Calculated properties

compound & system & method & remark & pair potential V(r) at r = 2.4 Å [eV] \\
\hline
Ag–Sn pair (neutral atoms, isolated) & lowest state found, referenced to the free atoms & scalar-relativistic ωB97M-V & not checked against measurements & -1.426 \\